Calculated properties

orthorhombic Pb$_{5}$SSe$_{2}$Te$_{2}$ [Imm2] by PET-MAD-S 1.6 (machine-learned potential) -> formation energy -0.59 eV per atom